With SevenNet-0 (machine-learned potential), we obtain for VIrCoSn (space group F$\bar{4}$3m) (remark: without LO-TO splitting) an ω$_{max}$(Γ) of 160 cm⁻¹.
With DFT (PBEsol), we obtain for Sr$_{2}$Au$_{3}$Ag$_{4}$ (space group Fmmm) (on the lattice of Sr2Pd3Ag4) a DOS within ~0.2 eV of E$_{F}$ of 0.315 states/eV per atom.
Calculations on TiW$_{4}$ (space group Fmmm) with DFT (PBEsol) yield a DOS within ~0.2 eV of E$_{F}$ of 0.680 states/eV per atom.
With DD-PBE0, we obtain for CsRbLi$_{2}$Br$_{4}$ (space group Imm2) (+1.2% shear strain between [100] and [010]) a calculated bandgap energy of 6.9 eV.
Calculations on Y$_{2}$Pt$_{2}$O$_{5}$ (space group P4$_{2}$/m) with PET-OMat-S (machine-learned potential) (remark: without LO-TO splitting) yield an ω$_{max}$(Γ) of 617 cm⁻¹.
Calculations on Ba5YC6 (space group C2/m) (at 1 GPa) with MACE-MPA-0 (machine-learned potential) yield a volume per atom of 24 A^3/atom.
With GAM, we obtain for Ir$_{8}$Li$_{3}$ZnGe$_{4}$ (space group I4/mmm) a formation energy per atom of -0.3 eV atom⁻¹.
With DFT-LDA, we obtain for strontium orthogermanate (Sr$_{2}$GeO$_{4}$) (space group I4/mmm) a 50th-percentile optical transition energy of 9.074 eV.